compound, case, functional, remark, activation energy (E_a) relative to the adsorbed reactant state [eV]
reaction Ir(MeCp)(chd)* → Ir(cyclo[CH2CHCHCHCHCH])(MeCp)* + H* on Ir(211) precovered with 7.7 CO per nm², "1.82 nm² cell, chd: 1,3-cyclohexadiene", r²SCAN+rVV10//rev-vdW-DF2, "the same calculation in rev-vdW-DF2 missed its lab check on clean surfaces' barriers; an adsorbate's ring lies on the surface, and has nearly left its metal; the top lies below the separated reactants or products", -0.17
step with initial state cyclo[C(O)CCHCHCHCCHCH]* and final state CHCHCCHCHCHCCO* on Rh (100), -, RPBE//rev-vdW-DF2, -, 0.67